DFT results

| Formula | Space group | Functional | Remark | Formation enthalpy [eV per atom] |
|---|---|---|---|---|
| Hf₂VSnSe₈ | P2/m, #10 | r2SCAN+D3(BJ) | not the ground state | -1.03 |
| Ba₄SbTe₂Br | I4/mmm, #139 | hybrid DFT (HSE06) | - | -1.90 |
| Ba₃SrCu₂Si₄O₁₄ | Cm, #8 | DFT-PBEsol | - | -2.62 |
| TiRh₆Al₅ | Cmmm, #65 | hybrid DFT (HSE06) | doubtful: it includes the strain energy of another functional's geometry | -1.31 |